At the r²SCAN level, an O atom (bonded to 2 In, 1 Ga and 1 Zn; 3.41 Å from the defect) at interstitial H (charge +1; as a hydroxyl; nearest metals Zn at 2.4 Å, Ga at 2.5 Å, In at 2.8 Å, In at 2.9 Å and Zn at 2.9 Å) in glassy InGaZnO4 (remark: such values missed their lab check; a learned potential made the glass; includes a lasting rearrangement of the glass) shows a C_Q (e²qQ/h) of ¹⁷O of 2.10 MHz and an asymmetry parameter of the nuclear quadrupole interaction of 0.67.

According to HSE06 on r2SCAN geometries, an O atom (bonded to 2 In and 1 Ga; 3.12 Å from the defect) at an O vacancy (charge 0; the missing O was bonded to 3 In and 1 Ga; nearest metals Ga at 1.6 Å, In at 1.9 Å, In at 2.4 Å, In at 2.4 Å and Ga at 3.5 Å) in amorphous In-Ga-Zn oxide (In:Ga:Zn = 2:1:2) (remark: such values missed their lab check; a learned potential made the glass) has a C_Q (e²qQ/h) of ¹⁷O of 6.05 MHz.

According to r2SCAN with semicore states, an O atom (bonded to 1 In, 1 Ga and 1 Zn at 1.83 to 2.13 Å) in amorphous In-Ga-Zn oxide (In:Ga:Zn = 3:1:2) (defect-free, quenched sample 3) (remark: such values missed their lab check; a learned potential made the glass) has a C_Q (e²qQ/h) of ¹⁷O of -5.18 MHz.

At the LAK on r2SCAN geometries level, an O atom (bonded to 1 In, 1 Ga and 2 Zn; 3.04 Å from the defect) at an O vacancy holding two H (charge 0; as two H on metals; the missing O was bonded to 1 In, 1 Ga and 1 Zn; nearest metals Zn at 1.5 Å, Ga at 2.0 Å, In at 2.2 Å, Ga at 2.8 Å and Zn at 3.7 Å) in amorphous In-Ga-Zn oxide (In:Ga:Zn = 2:1:1) (remark: such values missed their lab check; a learned potential made the glass) shows a C_Q (e²qQ/h) of ¹⁷O of -2.30 MHz.

According to HSE06 on r2SCAN geometries, an O atom (bonded to 1 In and 3 Zn; 3.85 Å from the defect) at an O vacancy holding one H (charge -1; as H on metal; the missing O was bonded to 1 In and 2 Zn; nearest metals Zn at 1.9 Å, Zn at 2.3 Å, Zn at 2.9 Å, In at 2.9 Å and Zn at 3.3 Å) in amorphous InGaZnO_x (In/Ga/Zn molar ratio 1/1/2) (remark: such values missed their lab check; a learned potential made the glass; it may ionize in a larger cell; metals trap two of the electrons, and in HSE06 such forms are almost never as stable as charge +1; includes a lasting rearrangement of the glass) has a C_Q (e²qQ/h) of ¹⁷O of -2.96 MHz.

At the HSE06 on r2SCAN geometries level, an O atom (bonded to 1 In, 1 Ga and 2 Zn; 3.63 Å from the defect) at an O vacancy (charge +2; the missing O was bonded to 1 In, 2 Ga and 1 Zn; nearest metals In at 2.2 Å, Ga at 2.2 Å, Ga at 2.4 Å, Zn at 3.1 Å and Ga at 3.2 Å) in amorphous In-Ga-Zn oxide (In:Ga:Zn = 4:2:3) (remark: such values missed their lab check; a learned potential made the glass; the structure isn't a minimum in HSE06) shows a C_Q (e²qQ/h) of ¹⁷O of 2.04 MHz.

According to LAK on r2SCAN geometries, an O atom (bonded to 4 Zn; 3.09 Å from the defect) at an O vacancy (charge +2; the missing O was bonded to 1 Ga and 3 Zn; nearest metals Zn at 2.1 Å, Zn at 2.2 Å, Zn at 2.3 Å, Ga at 2.4 Å and Zn at 3.5 Å) in amorphous GaZnO_x (Ga/Zn = 1/5) (remark: such values missed their lab check; a learned potential made the glass; includes a lasting rearrangement of the glass) has a C_Q (e²qQ/h) of ¹⁷O of 2.55 MHz.

According to LAK on r2SCAN geometries, an O atom (bonded to 2 In and 1 Zn at 1.97 to 2.09 Å) in amorphous InGaZnO_x (In/Ga/Zn molar ratio 2/2/1) (sample 5, generated by quenching, no defect introduced) (remark: such values missed their lab check; a learned potential made the glass) has a C_Q (e²qQ/h) of ¹⁷O of 3.92 MHz.